DFT results

Hg$_3$GeO$_4$ (No. 1)
functional: rVV10
remark: without LO-TO splitting
highest Γ-point phonon frequency: 722 1/cm

TlIn$_3$H$_4$S$_4$ (No. 1)
functional: DFT (LDA)
theoretical bandgap: 0.93 eV

Zr3MoCN3 (Amm2)
functional: DFT (LDA)
density of states N(E) averaged over approximately E$_F$ ± 0.2 eV: 0.352 states/eV per atom

BaRu$_2$C$_2$ (No. 139), on the lattice of BaFe2C2
functional: DFT-r2SCAN
remark: without LO-TO splitting
highest Γ-point phonon frequency: 553 1/cm

BeCdGe$_2$As$_4$ (No. 121)
functional: DFT-PBEsol
lowest Γ-point phonon frequency excluding acoustic modes (imaginary reported as negative): 60.51 1/cm

MgZn2S3 (Cmc21)
functional: r2SCAN+D3(BJ)
remark: doubtful: it includes the strain energy of another functional's geometry
formation enthalpy: -1.25 eV atom⁻¹

In5AlP4As2 (P3m1)
functional: DFT (LDA)
remark: doubtful: the gap is so narrow that the bands may be inverted
direction-averaged hole mass m$_h$ (harmonic mean): 0.077 m_e

BeHgS$_2$ (No. 122)
functional: DFT (LDA)
total energy with respect to the P-4m2 structure: -53.54 meV per atom